Simulation summary

## a shorted capacitor of wurtzite ZnO (0001) between Ag(111) electrodes, 8 cation planes thick, fcc Ag strained to fit the film, abrupt single-domain model, planes counted from the interface that the polarization points away from
r2SCAN+rVV10 results
remark: not checked against measurements
polar cation–anion off-centring along the film normal in cation layer 7: 0.62 angstrom
polar cation–anion off-centring along the film normal in cation layer 8: 0.67 angstrom

## a shorted capacitor of wurtzite Al0.67Sc0.33N (0001) between Mo(110) electrodes, 8 cation planes thick, ordered alloy with zigzag chains of the rarer cation, bcc Mo strained to fit the film, abrupt single-domain model, with Ru in place of the metal of the electrode's first plane at its top interface, polarized away from the top interface, planes counted from the interface that the polarization points away from
r2SCAN+rVV10 results
remark: not checked against measurements; an electrode reconstructed
polar cation–anion off-centring along the film normal in cation layer 7: 0.50 angstrom
polar cation–anion off-centring along the film normal in cation layer 8: 0.53 angstrom